Simulation summary

revPBE run on Rb4BrF3 in Pm-3m (remark: doubtful: the cell and its end members may not have kept one structure) finished: alloy formation enthalpy from the Fm-3m parent compounds RbF and RbBr = 144.5 meV/atom
PET-OMAD-S (machine-learned potential) run on Rb4Br3F in Pm-3m (remark: doubtful: the cell and its end members may not have kept one structure) finished: alloy formation enthalpy from the Fm-3m parent compounds RbF and RbBr = 89.00 meV/atom